Calculated properties

Q: What does rev-vdW-DF2//r2SCAN+rVV10 give for the removal of one surface atom as Ni(g) on I/NiAl(110) with 8.7 I atoms nm⁻² adsorbed on the originally clean surface (A = 0.92 nm² per surface cell) (remark: not checked against measurements; a rebuilt layer, which a real surface needn't reach; an upper bound)?
A: The removal energy (at the easiest site found, with any ligands taken from the surface) is 5.42 eV.

Q: What does transition-state theory on optB88-vdW//r2SCAN+rVV10 give for bis(tert-butylimido)bis(dimethylamido)molybdenum adsorbed on β-Si3N4(0001) with 6.0 OH and 6.0 NH per nm² (1.50 nm² cell) (remark: not checked against measurements; the slab has a lower form)?
A: The Arrhenius activation energy of molecular desorption (250 °C) is 1.23 eV, the log10 of the rate constant of molecular desorption in s⁻¹ (150 °C) is 5.6, the log10 of the rate constant of molecular desorption in s⁻¹ (250 °C) is 8.4, the log10 of the rate constant of molecular desorption in s⁻¹ (350 °C) is 10.3 and the log10 of the rate constant of molecular desorption in s⁻¹ (450 °C) is 11.7.